Simulation summary

cubic Cs₆O (Fd-3m) / DFT (r2SCAN) / enthalpy of formation -0.48 eV per atom
Cs2Ni2W3O12 (P213), (111) surface / r2SCAN+U / surface energy 0.58 J/m2